When Zr2Ga6H in I4/mmm is calculated with r2SCAN, the average volume per atom is 16 Å³/atom.